{"compound": "rutile SnO2", "space_group": "P42/mnm", "system": "Ni on Sn's site, charge -1, spin 3/2, about D2h symmetry, nucleus: Ni with 6 O at 2.00 to 2.03 Å, part of the defect and with the most spin", "method": "DFT-HSE06", "remark": "transition-metal guests' couplings missed their lab check; the ground state is unsure; much of the isotropic part may be the PAW potential's error; the orbital term is left out, and may be large", "principal ⁶¹Ni hyperfine value (smallest in size) [MHz]": 50.5, "principal ⁶¹Ni hyperfine value (middle in size) [MHz]": 62.7, "principal ⁶¹Ni hyperfine value (largest in size) [MHz]": 106, "core-polarization part of the isotropic ⁶¹Ni hyperfine coupling [MHz]": 73.5}